PBEsol run on In2GaAlAs2P2 [Cm], 4 + 4 superlattice finished: mean P–neighbor distance (4 nearest neighbors) = 2.470 angstrom, mean As–neighbor distance (4 nearest neighbors) = 2.533 angstrom